| formula | space group | method | remark | result | measured |
|---|---|---|---|---|---|
| CaLa3Mn4O10 | Pc | r2SCAN+U | - | computed minimum direct band gap 1.01 eV | - |
| MoVS4 | P-6m2 | HSE06 | - | computed minimum direct band gap 0.68 eV | - |
| BaSnO6H6 | P2_1/c | r2SCAN | - | computed minimum direct band gap 4.51 eV; computed fundamental gap including spin–orbit effects 4.50 eV | - |
| BaCaVO(PO4)2 | P21/c | HSE06 | - | computed minimum direct band gap 4.03 eV | - |
| K2AgSnCl8 | P-1 | HSE06 | - | computed minimum direct band gap 1.67 eV; computed fundamental gap including spin–orbit effects 1.62 eV | - |
| UNa2Sb2S6 | C2/m | HSE06 | - | computed minimum direct band gap 2.16 eV | - |
| VCoTlCl6 | C2 | HSE06 | - | computed minimum direct band gap 2.78 eV; computed fundamental gap including spin–orbit effects 2.73 eV | - |
| NpS2I2 | C2/m | HSE06 | - | computed minimum direct band gap 2.04 eV | - |
| 2H-WTe2 | - | HSE06 | - | computed minimum direct band gap 1.36 eV; computed fundamental gap including spin–orbit effects 0.97 eV; computed min. direct gap (incl. SOC) 1.05 eV | WTe2 (1T'): band gap = 0.06 eV (monolayer, film, epitaxial, approximate, spin-orbit gap, STS and ARPES) |
| VK3Br6 | R-3c | HSE06 | - | computed minimum direct band gap 2.90 eV | - |
| Cd2SnSiAs4 | I-4 | GW (G₀W₀@r2SCAN) | - | computed minimum direct band gap 0.90 eV; VBM quasiparticle weight Z 0.75; quasiparticle weight at the conduction band minimum 0.77; computed fundamental gap including spin–orbit effects 0.83 eV; computed min. direct gap (incl. SOC) 0.83 eV | - |
| K2PdBrF3 | Amm2 | HSE06 | - | computed minimum direct band gap 2.58 eV; computed fundamental gap including spin–orbit effects 2.55 eV | - |
| GaYSr2S5 | Cmc2_1 | r2SCAN | - | computed minimum direct band gap 2.23 eV | - |
| Rb2Hg(HF2)F4 | C2/m | HSE06 | - | computed minimum direct band gap 2.40 eV; computed fundamental gap including spin–orbit effects 2.34 eV | - |
| MnPbNa2Br8 | P2/m | HSE06 | - | computed minimum direct band gap 0.76 eV | - |
| CoCu2DyRa2O7 | Pmmm | r2SCAN+U | 4f levels left out | computed minimum direct band gap 0.47 eV | - |